First-principles data

compound & symmetry & case & method & remark & result \\
\hline
mayenite electride (Al7Ca6O16) & - & - & r²SCAN & - & mean phonon frequency 407 cm-1; Debye temperature of the mean phonon frequency 782 K; widest phonon gap 158 cm-1; zero point energy 75.8 meV/atom; isochoric specific heat at 298 K 0.762 J/(g K) \\
PdNa2H2 & I4/mmm & electrons as charge carriers & r2SCAN + SOC & The undoped crystal's own electrons and holes change the coefficient by 10 μV/K or more up to 10²⁰ per cm³ at 300 K, up to 10²⁰ at 600 K and up to 10²¹ at 900 K, and the second set's often at heavier doping and lower temperature too. Those values hang on the overlap, and on giving electrons and holes the same relaxation time. r2SCAN can close a real gap. HSE06 gives these bands no gap & Seebeck coefficient at 900 K (doping 1e+18 per cm³) -55 μV/K; Seebeck coefficient at 900 K (doping 1e+19 per cm³) -56 μV/K; Seebeck coefficient at 900 K (doping 1e+20 per cm³) -57 μV/K; Seebeck coefficient at 900 K (doping 1e+21 per cm³) -50 μV/K \\